{"compound": "BaY₂CoO₅", "space_group": "No. 62", "method": "HSE06", "calculated least direct gap [eV]": 3.70}
{"compound": "C₁₂H₁₃F₃N₂O₅", "space_group": "No. 1", "method": "HSE06", "calculated least direct gap [eV]": 3.23, "calculated band gap with spin-orbit coupling [eV]": 3.23}
{"compound": "C₂₆H₃₂Cl₄N₄O₂Pt", "space_group": "No. 2", "method": "HSE06", "calculated least direct gap [eV]": 2.66, "calculated band gap with spin-orbit coupling [eV]": 2.69, "calculated least direct gap with spin-orbit coupling [eV]": 2.71}
{"compound": "BaSr₂SnCl₈", "space_group": "No. 47", "method": "HSE06", "calculated least direct gap [eV]": 4.75, "calculated band gap with spin-orbit coupling [eV]": 4.56, "calculated least direct gap with spin-orbit coupling [eV]": 4.66}